DFT results

Within r²SCAN, nitrogen substituting for oxygen in polar orthorhombic hafnium oxide in Pca21 (lowest formation energy configuration for each q) (remark: its two charges lie on unlike sites or axes; not checked against measurements) is found to have a (0/1-) charge transition level above the VBM of 1.22 eV, a pressure coefficient of the (0/-1) transition level relative to the valence band maximum of 6 meV/GPa and a pressure coefficient of EC − ε(0/-1) of 5 meV/GPa.